Calculated properties

When the N(B)–O(N) complex in hexagonal BN (at the measured lattice, charge 0, spin 1/2, about Cs symmetry, nucleus: B with 3 N at 1.46 to 1.48 Å, 2.49 Å from the atom with the most spin, mean of 2 alike) is calculated with DD-PBE0 on HSE06 geometries, the ¹¹B Fermi contact term A_iso is 11.4 MHz, the axial part b of the boron-11 hyperfine tensor (where A∥ = a + 2b) is 2.69 MHz, the boron-11 quadrupole coupling constant (QCC) is 3.47 MHz and the integrated spin magnetization in the atom's Voronoi volume is 0.037 electrons. When the B(Al)–N(i) complex in AlN (charge 0, spin 1/2, about Cs symmetry, nucleus: B with 4 N at 1.51 to 1.64 Å, part of the defect, 1.51 Å from the atom with the most spin) is calculated with DFT-HSE06 (remark: in a test radical the isotropic part was over 25% off the all-electron value), the ¹¹B Fermi contact term A_iso is -18.4 MHz and the axial part b of the boron-11 hyperfine tensor (where A∥ = a + 2b) is 2.51 MHz.